Q: What does HSE06 give for a Vac_{Sn} (q = 0) center (site 4 of 8) in ordered Sn0.5Ge0.4375Si0.0625 [P3m1, trigonal] (48 atoms per supercell)?
A: The electronic DOS in a window of about ±0.4 eV centered on the Fermi energy is 0.155 states/eV per atom.

Task: estimate the r2SCAN result for a Cr_{W} center in WTi2SiC4 [P3m1, trigonal] (substitution level 1/4).
Answer: cell spin magnetic moment 2.04 μB and max. atomic spin moment m_s 1.861 μB

Task: estimate the r2SCAN result for a 2D form of PtSSe [C2/m, monoclinic] (4-layer slab).
Answer: conduction band minimum below the vacuum level 4.8 eV

Task: estimate the PBEsol+DMFT result for Mn2PtNi6 [C2/m].
Answer: highest long-lived on-site d-electron moment in the paramagnetic (PM) phase 3.418 μB and largest instantaneous d-shell magnetic moment 3.606 μB

Q: What does HSE06 give for a Si_{Ba} (q = 0) center in trigonal barium disilicide [P-3m1, trigonal] (27-atom simulation cell, Si-rich chemical potentials) (remark: doubtful: it includes the strain energy of another functional's geometry)?
A: The E_form is 2.2 eV.

Task: estimate the r2SCAN result for a Na_{Fe} center in FePt3 [P4/mmm, tetragonal] (substitution level 1/8).
Answer: electronic DOS in a window of about ±0.4 eV centered on the Fermi energy 0.713 states/eV per atom, spin polarization near E_F -0.51 %, cell spin magnetic moment 5.208 μB and max. atomic spin moment m_s 3.629 μB

Q: What does PBEsol give for Mg3La3Cu3As5P [P31m, trigonal]?
A: The E_form is -0.9 eV/atom.

Task: estimate the r2SCAN result for Pt8Cu [I4/mmm, tetragonal].
Answer: E_form -0.1 eV/atom

Task: estimate the PBEsol result for a Ti_{Mo} center in Cr3Si-type Mo3Al (substitution level 1/24).
Answer: substitutional energy -0.4 eV

Q: What does PET-MAD-S 1.6 (machine-learned potential) give for the (11-20) surface plane of Hf4ZnInC2 [P-6m2, hexagonal] (4.9 Å thick layer)?
A: The surface formation energy is 2.3 J/m^2.

Q: What does PBEsol give for the (110) surface plane of NaCl-type gadolinium phosphide (10.0 Å thick layer) (remark: doubtful)?
A: The spin polarization near E_F is 19.64 %.

Task: estimate the vdW-DF-cx result for Sr3Hf2O7 [Ccce, orthorhombic] (remark: doubtful: it includes the strain energy of another functional's geometry).
Answer: E_form -3.7 eV/atom

Task: estimate the HSE06 result for SrPbAl2O6 [Fm-3m] (remark: doubtful: the cell and its end members may not have kept one structure).
Answer: alloy formation enthalpy from the Pm-3m parent compounds SrAlO3 and PbAlO3 -17.41 meV/atom

Task: estimate the SevenNet-l3i5 (machine-learned potential) result for Au3O4 [P21/c].
Answer: E_form 0.0 eV/atom

Task: estimate the r2SCAN result for a 2D form of Pt3S2Te3Se (remark: doubtful).
Answer: conduction band minimum below the vacuum level 4.6 eV

Task: estimate the HSE06 result for the (001) surface plane of Ti2TaGe6 [C222, orthorhombic] (20.2 Å thick layer).
Answer: workfunction 4.1 eV